## PuOs2 (Fd-3m)
LDA (VWN) results
net magnetic moment μ: 1.43 μB per atom

## FeCo3B4 (Pm)
LDA results
net magnetic moment μ: 0.10 μB per atom

## tetragonal PbVO<sub>2</sub>H (#123)
rSCAN results
net magnetic moment μ: 0.00 μB per atom

## monoclinic Sr<sub>2</sub>CoN<sub>2</sub>O<sub>8</sub> (#12), at 4 GPa
r²SCAN results
net magnetic moment μ: 0.23 μB per atom

## tetragonal ordered Sr<sub>0.5</sub>Ca<sub>0.5</sub>Co<sub>4</sub>Sn<sub>2</sub> (#97)
PBEsol+SOC results
net magnetic moment μ: 0.75 μB per atom

## tetragonal CuC<sub>4</sub>N<sub>6</sub> (#136), on the lattice of MnC4N6
HSE results
net magnetic moment μ: 0.09 μB per atom

## Y<sub>2</sub>Mo<sub>2</sub>O<sub>7</sub> pyrochlore, +2% biaxial strain in the (001) plane
r²SCAN results
net magnetic moment μ: 0.36 μB per atom

## orthorhombic MnFe<sub>14</sub>Si (#65), +0.75% uniaxial strain along [100]
GGA-PBEsol results
net magnetic moment μ: 1.83 μB per atom